DFT results

Q: What does DFT-LDA give for SnPb7S2Se6 (Pm) (remark: doubtful: the gap is so narrow that the bands may be crossed or inverted)?
A: The theoretical E_gap is 0.10 eV.

Q: What does DFT (PBEsol) give for Ni2PAs (Amm2) (-1.5% biaxial strain in the (001) plane, other dimensions held)?
A: The ⟨dNN⟩ is 2.302 Å, the shortest P nearest-neighbour distance is 2.251 Å and the largest P–ligand distance in the first coordination shell is 2.347 Å.

Q: What does DFT (PBEsol) give for monoclinic Ba₃HfO₉Ti₂ (Cm) (-0.75% biaxial strain in the (001) plane)?
A: The volume per atom is 13.1 Å³/atom.

Task: estimate the MACE-MPA-0 (machine-learned potential) result for rhombohedral GaLuO₃ (R3c) (remark: without LO-TO splitting).
Answer: ω_max(Γ) 615 cm-1

Task: estimate the DFT (PBEsol) result for tetragonal PbSiSn₂ (P4̄m2) (remark: doubtful).
Answer: DOS near EF (about ±0.2 eV) 0.119 states/eV per atom

As measured, GaN (F-43m) has a static permittivity of 9.3 (zincblende).
Task: estimate the DFT (PBE) result for zincblende gallium nitride (F4̄3m).
Answer: static dielectric constant κ 11.1

Q: What does DFT (PBE) give for a two-dimensional structure of GaHgSSe?
A: The lattice constant a is 3.575 Å, the ⟨dNN⟩ is 2.525 Å, the z_max − z_min of the atomic positions is 5.645 Å, the shortest Se nearest-neighbour distance is 2.861 Å and the largest Se–ligand distance in the first coordination shell is 2.861 Å.

Task: estimate the r2SCAN meta-GGA result for YScInN3 (I4mm) (+2% biaxial strain in the (100) plane) (remark: without LO-TO splitting).
Answer: ω_max(Γ) 569 cm-1

Task: estimate the PET-MAD-S 1.6 (machine-learned potential) result for monoclinic C₂HfSi (Cm) (remark: without LO-TO splitting).
Answer: ω_max(Γ) 931 cm-1

Task: estimate the r2SCAN meta-GGA result for rhombohedral AlInO₆Zn₃ (R3m).
Answer: ΔHf -2.05 eV/atom

Q: What does PET-OMat-S (machine-learned potential) give for orthorhombic Si₂VZr (Pmn2₁)?
A: The G_Hill is 93.33 GPa and the isotropic Young's modulus in the Voigt–Reuss–Hill (VRH) scheme is 232.2 GPa.

Q: What does PET-OMAD-S (machine-learned potential) give for hexagonal MoN₆W₅ (P6̄m2) (at 10 GPa)?
A: The volume per atom is 9.8 Å³/atom.

Q: What does MACE-MPA-0+D3(BJ) (machine-learned potential) give for rhombohedral CLi₂Mg₂O (R3m) (at 6 GPa)?
A: The volume per atom is 10.3 Å³/atom.

Experiment gives unstrained CuInSe2 (chalcopyrite, I-42d) a band gap of 1.02 eV (300 K).
Q: What does DFT (PBEsol) give for CuInSe2 (P-4m2) (+2% biaxial strain in the (001) plane, other dimensions held)?
A: The theoretical E_gap is 0.00 eV.

Task: estimate the PET-OMat-S (machine-learned potential) result for tetragonal C₃MoTa₂ (I4/mmm).
Answer: C44 140.0 GPa

Task: estimate the DFT-LDA result for tetragonal AlIn₂P₂Sb (I4mm).
Answer: volume per atom 22.3 Å³/atom